First-principles data

- ordered Hg₀.₅Zn₀.₅Se (I4̄2d), conduction electrons: HSE06 + SOC thermopower S with 1e+18 carriers/cm³ at 300 K -180 μV/K, thermopower S with 1e+19 carriers/cm³ at 300 K -58 μV/K
- La₂YScO₆ (P2₁/c), p-type transport: HSE06 + SOC thermopower S with 1e+18 carriers/cm³ at 300 K 720 μV/K, thermopower S with 1e+19 carriers/cm³ at 300 K 522 μV/K, thermopower S with 1e+20 carriers/cm³ at 300 K 326 μV/K, thermopower S with 1e+21 carriers/cm³ at 300 K 151 μV/K